Computed values

- Al2InScN4 [P2/m]: DFT-PBEsol bulk modulus 223 GPa
- TaHf3C4 [P-43m]: PET-MAD-S 1.6 (machine-learned potential) bulk modulus 171 GPa
- Pd2Pt2Al3Ge [P1]: MACE-MPA-0 (machine-learned potential) bulk modulus 150 GPa
- In3PAsSb [Cm]: PET-MAD-S 1.6 (machine-learned potential) bulk modulus 54 GPa
- SnGeSi8C10 [Pm]: PET-MAD-S 1.6+D3(BJ) (machine-learned potential) bulk modulus 202 GPa
- SnTiSi8C10 [Pm]: GFN1-xTB (tight binding) bulk modulus 196 GPa
- In2AlF9 [P-3m1]: PET-MAD-S 1.6 (machine-learned potential) bulk modulus 108 GPa
- HgGeSe2 [Pmn21]: DFT-PBE (remark: doubtful: it relaxed to a cell whose proportions differ from the given one's by over 8%) bulk modulus 22 GPa
- Zr7HfC2N6 [Pm]: PET-OMAD-S (machine-learned potential) bulk modulus 233 GPa
- Ba2ZrTiO6 [P4/mmm]: DFT-PBEsol bulk modulus 171 GPa
- Al3Ga2InAs5P [Cm]: MACE-MPA-0+D3(BJ) (machine-learned potential) bulk modulus 80 GPa
- Ga8LiNa [C2/m]: PET-OMat-S (machine-learned potential) bulk modulus 39 GPa
- Pt6Si3Ge [C2/m]: PET-OMat-S (machine-learned potential) bulk modulus 190 GPa
- CdMgSc6C2 [Fm-3m]: SevenNet-l3i5 (machine-learned potential) bulk modulus 91 GPa
- InAlGa2O6 [Cm]: MACE-MPA-0 (machine-learned potential) bulk modulus 141 GPa
- Al5GaSbAs5 [Pm]: SevenNet-l3i5 (machine-learned potential) bulk modulus 61 GPa
- Ge5C3 [P-43m]: GFN1-xTB (tight binding) bulk modulus 121 GPa
- face-centered cubic platinum: DFT (r2SCAN) bulk modulus 275 GPa [expt.: bulk modulus 277 GPa (fcc)]
- Cs3RbCl2Br2 [I4/mmm]: PBE+D3 bulk modulus 11 GPa
- Ni7Pd2Fe2Mn [Pm]: SevenNet-l3i5 (machine-learned potential) bulk modulus 172 GPa
- Hg3Cd3SeS2Te3 [Cm]: DFT-PBEsol bulk modulus 47 GPa
- palladium (Pd) [Fm-3m]: MACE-MPA-0 (machine-learned potential) bulk modulus 141 GPa [expt.: bulk modulus 195 GPa (fcc, 0 K)]
- NbTaP2 [Imm2]: PET-MAD-S 1.6 (machine-learned potential) bulk modulus 170 GPa
- Mo2WTa [P2/m]: PET-OMat-S (machine-learned potential) bulk modulus 249 GPa